Computed values

Compound & Symmetry & Method & Mean Bader basin volume (C) [Å³] & Mean Bader basin volume (H) [Å³] & Mean Bader basin volume (N) [Å³] & Mean Bader basin volume (S) [Å³] \\
\hline
C13H19N3S2 & P-1 & r2SCAN+rVV10 & 9.9 & 6.5 & 12.7 & 28.6 \\